Computed values

* ZB GaN containing 4.17% dysprosium (cation basis), stress-free, Ga46Dy2N48 SQS supercell, one configuration: r²SCAN+rVV10 mean Bader net atomic charge on gallium 1.65 e, mean Bader net atomic charge on dysprosium 1.89 e, mean Bader net atomic charge on nitrogen -1.66 e
* zinc-blende-type GaN alloyed with Sr and Sn at cation fractions of 4.17% and 4.17%, respectively, stress-free, Ga44Sr2Sn2N48 SQS supercell, one configuration: r²SCAN+rVV10 mean Bader net atomic charge on gallium 1.64 e, mean Bader net atomic charge on tin 2.01 e, mean Bader net atomic charge on strontium 1.41 e, mean Bader net atomic charge on nitrogen -1.65 e
* zinc-blende-type GaN alloyed with Li and P at cation fractions of 8.33% and 8.33%, respectively, stress-free, Ga40Li4P4N48 SQS supercell, one configuration: r²SCAN+rVV10 mean Bader net atomic charge on gallium 1.65 e, mean Bader net atomic charge on phosphorus 3.42 e, mean Bader net atomic charge on lithium 0.87 e, mean Bader net atomic charge on nitrogen -1.74 e